We ran HSE06//r2SCAN+rVV10 on the removal of one surface atom as H2O(g) on rearranged form of amorphous SiO2 with free OH, after adsorbing 5.5 HF per nm² (1.45 nm² cell) (remark: not checked against measurements; a rebuilt layer, which a real surface needn't reach; an upper bound; one patch of a glass that a learned potential made) and found that its ΔE_removal at the most favorable site found, with any ligands drawn from the surface is 0.22 eV.
We ran PBEsol on SrTiO3 perovskite (2 Ta_Ti + 1 Sr vacancy per 8 f.u.) (lowest in energy of the arrangements tried, cell shape and volume relaxed, space group P2) (remark: not checked against measurements) and found that its lowest non-acoustic phonon frequency at the gamma point (39-atom cell, LO-TO splitting omitted) is 50 1/cm and its highest long-wavelength optical phonon frequency (39-atom cell, no longitudinal-transverse splitting) is 869 1/cm.
We ran HISS on N on O's site in amorphous InGaZnO4 (cooled at 3 K/ps) (at an O site originally bonded to Ga at 1.89 Å, Ga at 1.89 Å, Ga at 1.92 Å, Fermi level at the conduction band minimum, against ½N2 and ½O2) (remark: a learned potential made the glass; not checked against measurements, and a related check on crystals missed; one site in one model; includes a lasting rearrangement of the glass) and found that its defect formation energy, q = +1 is 5.59 eV.
We ran r2SCAN on a phosphorus substitutional on silicon next to a carbon substitutional on silicon (PSi–CSi) in beta-N4Si3 (charge +1, Cs symmetry, local vibrational mode: the 5th highest of 5, in a phonon gap) and found that its mode kinetic energy fraction on the defect C is 0.02 and its mode kinetic energy fraction on N at 1.41 Å from the defect C atom (lower value of 2 such neighbors) is 0.02.
When Ta at the Σ13 (510)[001] symmetric tilt grain boundary in bcc Mo (substituting for Mo, 3.95 solute atoms per nm²) is calculated with PBEsol + Landauer transport (remark: the same calculation in r2SCAN missed its lab check on pure metals' clean boundaries; may not be converged), the ΔγGB (specific resistance change from the clean GB) is 0.012 fΩ m², the RA product is 0.572 fΩ m², the 1 − T̄ (T̄ = mean electron transmission probability) is 42.1 % and the Landauer conductance per unit area is 0.7366 ×10¹⁵ S/m².
We ran HSE06 on r2SCAN geometries on a Zn atom (bonded to 4 O; 3.51 Å from the defect) at interstitial H (charge +1; as a hydroxyl; nearest metals Ga at 2.5 Å, Ga at 2.6 Å, In at 2.9 Å, In at 3.3 Å and Zn at 3.5 Å) in a-In–Ga–Zn–O with cation ratio In:Ga:Zn = 1:3:2 (remark: such values missed their lab check; a learned potential made the glass) and found that its C_Q(⁶⁷Zn) is 34.5 MHz.
We ran transition-state theory on RPBE with r2SCAN+rVV10's prefactor on a single Cu adatom at an In-substituted B-type step of Cu(111), with every second edge atom replaced by In (remark: the same calculation in r2SCAN+rVV10 missed its lab check on barriers; the adatom is metastable, as it's lower once it enters or rearranges the surface; the added element's arrangement is assumed; only a scale, as the barrier is under 3 kT) and found that its intralayer hop rate per path on the terrace, 25 °C is 2.5e+11 s⁻¹, its intralayer hop rate per path on the terrace, 100 °C is 3.7e+11 s⁻¹, its intralayer hop rate per path on the terrace, 250 °C is 6.1e+11 s⁻¹ and its intralayer hop rate per path on the terrace, 400 °C is 7.9e+11 s⁻¹.
We ran PBEsol on the band of the skeletal bend at Mo bonded to five C and O (mixed with the skeletal bend at O bonded to C and Hf; skeletal bend at C bonded to Mo and O; the 3rd highest in wavenumber of 3 such; one mode per cell) at the reacting site after the step Mo(CO)6 → Mo(CO)5* + CO on hydroxylated monoclinic HfO2(-111) slab carrying 2.3 bridging and 2.3 terminal OH groups per square nanometer (simulation cell of 1.3 nm²) (remark: not checked against measurements; the product may have lower forms) and found that its infrared intensity I⊥ (per cell, field perpendicular to the surface plane) is 6.4 km/mol.
We ran r2SCAN on an O atom (bonded to 4 In; 3.06 Å from the defect) at interstitial H (charge -1; as a hydroxyl; nearest metals In at 2.4 Å, In at 2.6 Å, In at 2.7 Å, In at 2.8 Å and Ga at 3.1 Å) in amorphous In-Ga-O with In:Ga = 2:1 (remark: such values missed their lab check; a learned potential made the glass; metals trap two of the electrons, and in HSE06 such forms are almost never as stable as charge +1) and found that its ¹⁷O QCC (C_Q) is -2.55 MHz and its ηQ is 0.60.
We ran HSE06 (relaxed in HSE06) on a-In-Ga-Zn-O (In:Ga:Zn = 3:1:2) containing an O_i defect (peroxide site, bond lengths at q = 0: O–In 2.15 and 2.17 Å on one end, O–Zn 2.00 Å and O–In 2.26 Å on the other, EF = EC, μ_O = ½E(O2)) (remark: a learned potential made the glass; not checked against measurements, and a related check on crystals missed; one site in one model) and found that its defect formation energy, q = 0 is 1.20 eV, its defect formation energy, q = -1 is 0.55 eV and its defect formation energy, q = -2 is -0.63 eV.
We ran LC-ωPBE-D3(BJ)/SMD//B3LYP-D4 on the aqueous cleavage of the Si-B bond of Si(OH)3-BH3⁻ (a cluster model of boron-doped silicon) by HF (with 3 extra water molecules treated explicitly, 1 mol L⁻¹ etchant, direct pathway involving no adduct) (remark: this method missed its lab check) and found that its Gibbs free energy barrier at 25 °C (largest rise from the reactants or any preceding minimum) is 75.2 kJ mol⁻¹ and its lg(k/s⁻¹) per bond from Eyring theory at 25 °C and c(etchant) = 1 mol/L is -0.4.
We ran rev-vdW-DF2 on the reaction Ir(acac)(CO)* → Ir(CO)* + acac* on Ir(111) (acac: acetylacetonate) (remark: this method puts whole depositions too far uphill) and found that its reaction energy for separately adsorbed reactants and products is 0.37 eV.